Simulation summary

Q: What does mTASK give for Cl substituting for O (site 3 of 5) in Pb2ScTaO6 [Pmm2] (8.33% Cl)?
A: The computed widest gap near the Fermi level is 3.631 eV and the computed gap between filled and empty levels is 0.000 eV.

Task: estimate the DFT-HSE06 result for K2 La1 O4 Y1 [P2/m].
Answer: computed widest gap near the Fermi level 5.076 eV and computed gap between filled and empty levels 5.076 eV

Q: What does DFT-PBEsol give for F5 Fr4 Tl1 [I4]?
A: The computed widest gap near the Fermi level is 4.398 eV and the computed gap between filled and empty levels is 4.398 eV.

Q: What does DFT-HSE06 give for Cd1 Pb2 Te3 [P-3m1]?
A: The computed widest gap near the Fermi level is 0.530 eV and the computed gap between filled and empty levels is 0.530 eV.

Q: What does DFT-HSE06 give for the point defect Pt_Ir in B2 Ir1 O6 Rh1 [R-3] (1/4 substitution) (remark: doubtful: the run may have ended in a false, metastable or unconverged electronic or spin state)?
A: The computed widest gap near the Fermi level is 1.442 eV and the computed gap between filled and empty levels is 0.000 eV.

Experiment gives undoped ZnSe (wurtzite, P63mc) a band gap of 2.83 eV.
Task: estimate the DFT-PBEsol result for Ru substituting for Zn in wurtzite ZnSe [P63mc] (1 in 18) (remark: doubtful).
Answer: computed widest gap near the Fermi level 0.209 eV

Q: What does rSCAN give for the point defect Au_Ga in hexagonal YGaO3 [P6_3cm] (1/6 substitution)?
A: The computed widest gap near the Fermi level is 2.106 eV and the computed gap between filled and empty levels is 2.106 eV.

When Cd1 F2 (Fm-3m) is measured, the band gap is 8.0 eV (approximate).
Task: estimate the vdW-DF2 result for Cd1 F2 [P4_2/mnm].
Answer: computed widest gap near the Fermi level 2.875 eV and computed gap between filled and empty levels 2.875 eV

Q: What does DFT (LDA) give for the point defect In_Sn (next to 6 S) in Pt1 S7 Se1 Sn3 [Cm] (1/6 substitution) (remark: doubtful)?
A: The computed widest gap near the Fermi level is 0.726 eV.

Task: estimate the DFT-HSE06 result for ordered In0.375Al0.625P [R3m].
Answer: computed widest gap near the Fermi level 1.902 eV and computed gap between filled and empty levels 1.902 eV

Task: estimate the DFT-HSE06 result for the point defect Se_i× in ordered CdSe0.875Te0.125 [Pm] (32-atom simulation cell).
Answer: computed widest gap near the Fermi level 1.178 eV and computed gap between filled and empty levels 1.178 eV

Q: What does DFT-HSE06 give for Hf1 Mn2 O6 Sn1 [R3]?
A: The computed widest gap near the Fermi level is 3.519 eV, the computed gap between filled and empty levels is 3.519 eV and the largest spin moment on one atom is 4.355 μB.